## YZr2Ni [P4mm]
DFT (LDA) results
mean atomic volume: 20.1 Å3/atom

## FeTaO4 (iron(III) tantalate) [F222]
PET-OMat-S (machine-learned potential) results
polycrystalline shear modulus in the Voigt-Reuss-Hill approximation: 49.35 GPa
Young's modulus E in the Hill approximation: 134.8 GPa
ω_max(Γ) of the simulation cell: 889.4 1/cm
Voigt-Reuss-Hill Poisson ratio ν_VRH: 0.365
longitudinal wave speed cL in a polycrystal: 5.985 km s⁻¹
polycrystalline transverse sound velocity: 2.755 km s⁻¹